First-principles data

Calculations on a free-standing 2D crystal of MgCd₂Cl₆ in C2/m (1 layer thick) with r2SCAN+D4 yield an electron affinity of 3.49 eV.
With DFT-HSE06, we obtain for In₂AsPS₆ in Imm2 (remark: doubtful: two programs disagree under PBEsol) a calculated VBM–CBM gap of 2.03 eV.